crystal, space group, case, functional, remark, isotropic ²⁷Al hyperfine coupling a [MHz], axial ²⁷Al hyperfine coupling b (A∥ = a + 2b) [MHz]
wurtzite AlN, P6₃mc, "(Nᵢ–Nᵢ) defect complex, charge -1, spin 1/2, about C1 symmetry, nucleus: Al with 5 N at 1.90 to 2.00 Å, 1.91 Å from the atom with the most spin", r2SCAN on HSE06 geometries, the isotropic part lacks core polarization, 11.7, 3.70
theta-Al₂O₃, -, "(Hᵢ–N_O) defect complex, charge +1, spin 1/2, on the O site with 3 Al at a mean 1.79 Å, about C1 symmetry, nucleus: Al with 5 O at 1.87 to 2.03 Å and 1 N at 1.91 Å, 1.91 Å from the atom with the most spin", PBEsol on HSE06 geometries, this charge is never the stable one; the isotropic part lacks core polarization, -25.8, 0.82